crystal  space group  case  method  remark  result  measured
BaCa2O3  P-3m1  -  DFT-HSE06  -  calculated minimum direct energy gap 4.07 eV; calculated band-gap energy (incl. SOC) 3.84 eV  -
Be3 Eu1 O4  P-62c  -  DFT-HSE06  -  calculated minimum direct energy gap 2.50 eV  -
S4 Ti1 Tl4  P2_1/c  -  r2SCAN+rVV10  -  net magnetization 0.0 Bohr magnetons per atom  -
Ti3Ru6AlSi2  Immm  -  DFT-r2SCAN  -  ΔE_f -0.9 eV atom⁻¹  -
Be1 Hg3 S4  I-42m  -  DFT-r2SCAN  -  donor level depth E_C − E_D (hydrogenic model) 4.3 meV; donor Bohr radius 86.0 Å; static dielectric constant for point-charge screening 19.3  -
La3MnSi5  P-62c  -  DFT-r2SCAN  -  crystallographic density D_x 5.14 g/cm³; energy relative to competing phases 24 meV per atom; crystal binding energy relative to isolated atoms 4.96 eV atom⁻¹; DOS at the Fermi level 0.38 per eV per atom  -
Cu9 Na3 P4 S16  P-4m2  -  DFT-HSE06  -  ΔE_f -0.5 eV atom⁻¹  -
Ba3Ge2Te6  R-3c  interstitial H  r2SCAN, against HSE06's band edges  -  defect donor level below the conduction band edge 0.86 eV; acceptor level above the VBM 1.06 eV; ionization energy of the deepest defect level, measured from the nearer band edge 0.86 eV; H⁺ interstitial formation energy at the valence band edge 0.71 eV  -
Ag4 O4 S1 Te1  P2_13  -  DFT-r2SCAN  -  crystallographic density D_x 6.51 g/cm³; crystal binding energy relative to isolated atoms 3.56 eV atom⁻¹  -
In1 Nb2 O5  Pnma  -  DFT-r2SCAN  -  shear elastic modulus 24 GPa; E-modulus 61 GPa  -
Al2 Mg1 N4 Si1  Pc  -  DFT-HSE06  -  net magnetization 0.0 Bohr magnetons per atom  -
Ba1 Bi1 Br2 I1 Sr2 (100) surface  P4/mmm  -  DFT-r2SCAN  -  surface energy γ 0.3 J m-2  -
Cd1 O2  Pnnm  -  r2SCAN+rVV10  -  ΔE_f -0.7 eV atom⁻¹  -
N28 O4 Zr23  P-43m  non-spin-polarized  DFT-r2SCAN  -  crystallographic density D_x 5.53 g/cm³; crystal binding energy relative to isolated atoms 6.97 eV atom⁻¹  -
Fe2 Pd7  C2/m  -  DFT-r2SCAN  -  average volume per atom 14 Å^3/atom  -
Cu16 O32 Ta1 Y7  P1  -  r2SCAN+U  the magnetic order is undecided  net magnetization 0.0 Bohr magnetons per atom  -
Cu2 Mo3 Ni2 O12  C2/c  -  r2SCAN+U  the magnetic order is undecided  maximum on-site magnetic moment 1.69 μB; magnetisation μ_0M 0.18 T; ferromagnetic stabilization energy relative to the lowest competing magnetic order -0.2 meV per magnetic atom  -
YB3O6  P21  -  DFT-r2SCAN  -  ΔE_f -2.9 eV atom⁻¹  -
La2 Ru1  Pnma  -  DFT-r2SCAN  -  calculated energy gap 0.0 eV  -
Cu2ZnSiS4  Pmn21  -  DFT-HSE06  -  calculated minimum direct energy gap 2.67 eV  smallest direct gap 3.32 eV (wurtz-stannite, 300 K)
Ba1 O2 Zn1  Pnma  -  DFT-r2SCAN  -  crystallographic density D_x 6.15 g/cm³; crystal binding energy relative to isolated atoms 4.50 eV atom⁻¹  -
antiperovskite Sr3SnO  Pm-3m  -  derived from HSE06, and from the study of doping limits (r2SCAN+rVV10, against HSE06's band edges)  -  energy difference between the n-type and p-type doping limits 2.06 eV  -
KGaW6Te6  P-6  -  DFT-r2SCAN  -  average volume per atom 26 Å^3/atom  -
Bi2Mg7Be16Te23  P1  -  HSEsol  -  net magnetization 0.0 Bohr magnetons per atom  -
Ca4 Cu1 Li11 N16 P4 Sr4  P1  -  DFT-HSE06  -  average volume per atom 12 Å^3/atom  -
Mo2 Pd1  P2_1/m  -  DFT-PBEsol  -  calculated energy gap 0.0 eV  -
Cu2 Ge3 I12 Zn2  C2/m  -  r2SCAN+rVV10  -  average volume per atom 34 Å^3/atom  -
O14 Pd1 Pt3 Sc4  R-3m  neutral O-site vacancy (VO), in the oxygen-rich limit  DFT-PBEsol  -  E_f 2.3 eV  -
Cr1 O12 V2 Zr2  Pbcn  -  DFT-HSE06  -  calculated energy gap 3.5 eV  -
La2 Mg1 Se1 Te3  Pnma  -  DFT-HSE06  -  average volume per atom 38 Å^3/atom  -
Zn15PtHf16O48  P1  (110) surface  DFT-r2SCAN  may be polar  surface energy γ 1.5 J m-2  -
Bi2 Pb1 S4  R-3m  -  HSE06 with spin-orbit coupling  -  offset of the lowest direct bandgap above the fundamental bandgap (HSE06 hybrid functional with spin–orbit interaction) 0.00 eV; HSE06 energy gap without minus with spin-orbit interaction 0.63 eV  -